Formula & Symmetry & Case & Method & Result \\
\hline
TaMn2Al & Fm-3m & - & DFT (PBEsol) & density of states within about 0.2 eV of the Fermi level 0.759 states/eV per atom; mean Fermi velocity 2.317 10⁵ m/s; spin polarisation near the Fermi level -93.16 %; largest spin moment on one atom 1.111 μB \\
aluminum gallium nitride Al$_5$GaN$_6$ & P31m, #157 & (10$\bar{1}$0) face, 14.1 Å thick film & DFT (r2SCAN) & ionization energy 6.01 eV \\